Crystal, Case, Functional, Remark, "Shift of the highest occupied level from its position in the polar Pca2_1 film, using anion alignment [eV]", Conduction-band offset relative to the polar Pca21 film (anion-aligned) [eV]
"Er-substituted Pbca HfO₂ (antipolar orthorhombic), Er/(all cations) = 6.25%, compensating O vacancy site fraction = 1.56%", "Hf₃₀Er₂O₆₃ SQS supercell, one configuration, matched to the polar phase's (111) plane at 0% biaxial strain, own lowest-energy orientation", HSE06 on r2SCAN+rVV10 geometries, not checked against measurements; 4f levels left out, -0.12, 0.43
Mg-substituted polar orthorhombic Hf₀.₅Zr₀.₅O₂ with Mg on 6.25% of cation sites and 3.12% of the O sites vacant to compensate it, "Hf₁₅Zr₁₅Mg₂O₆₂ SQS supercell, one configuration, matched to the polar phase's (111) plane at -2% biaxial strain, own lowest-energy orientation", HSE06 on r2SCAN+rVV10 geometries, not checked against measurements, 0.00, 0.00
Hf₀.₅Zr₀.₅O₂:Sr (6.25 cat%) in the monoclinic P21/c phase with compensating V_O on 3.12% of sites, "Hf₁₅Zr₁₅Sr₂O₆₂ SQS supercell, one configuration, matched to the polar phase's (001) plane at 0% biaxial strain, own lowest-energy orientation", HSE06 on r2SCAN+rVV10 geometries, not checked against measurements, -0.05, 0.18
monoclinic Hf₀.₅Zr₀.₅O₂ (P21/c), "Hf₁₆Zr₁₆O₆₄ SQS supercell, one configuration, matched to the polar phase's (011) plane at -1% biaxial strain, own lowest-energy orientation", HSE06 on r2SCAN+rVV10 geometries, not checked against measurements, -0.09, -0.18
monoclinic (P21/c) Hf0.5Zr0.5O2 with Ba on 3.12% of the cation sites and compensating vacancies on 1.56% of the O sites, "clamped to the polar phase's (001) plane at 0% biaxial strain, in its own lowest orientation, one quasi-random Zr16Hf15BaO63 cell", HSE06 on r2SCAN+rVV10 geometries, not checked against measurements, 0.01, 0.00